We ran r2SCAN+U on Nd$_{3}$Cu$_{2}$Hf(PO$_{4}$)(SO$_{4}$)$_{3}$(TeO$_{3}$)$_{4}$ [P1, triclinic] (remark: 4f levels left out) and found that its theoretical band gap is 2.46 eV.
We ran hybrid DFT (HSE06) on Sc$_{2}$TeSe$_{2}$ [Fddd, orthorhombic] and found that its theoretical band gap is 0.74 eV.
We ran DFT (r2SCAN) on SrY$_{3}$Si$_{4}$ [Pmmn, orthorhombic] (spin-unpolarized) and found that its theoretical band gap is 0.00 eV.
We ran DFT (r2SCAN) on CsKGa$_{2}$O(BO$_{3}$)$_{2}$ [P$\bar{3}$1c, trigonal] and found that its theoretical band gap is 4.25 eV.
Experimentally, CdSiAs2 (I-42d) has a band gap of 1.55 eV (chalcopyrite, 298 K, direct). We ran DD-RSH-CAM with spin-orbit coupling on chalcopyrite CdSiAs2 [I-42d] and found that its theoretical band gap is 1.46 eV.
We ran hybrid DFT (HSE06) on CsIr$_{4}$Al$_{3}$Si [P4/nmm, tetragonal] and found that its theoretical band gap is 0.00 eV.
We ran DFT (r2SCAN) on Ba$_{12}$Zr$_{9}$Mo$_{2}$O$_{36}$ [Cmmm, orthorhombic] and found that its theoretical band gap is 2.41 eV.
We ran hybrid DFT (HSE06) on Ruddlesden–Popper Ba$_{3}$Sn$_{2}$O$_{7}$ and found that its theoretical band gap is 3.63 eV.